Computed values

With r2SCAN, we obtain for Sn replacing Al at the (211) twin in θ CuAl2 (one solute per 0.74 nm² of boundary area) (remark: not checked against measurements) a solute segregation energy to the energetically preferred site from a substitutional site in bulk CuAl2 (negative if bound) of -0.12 eV.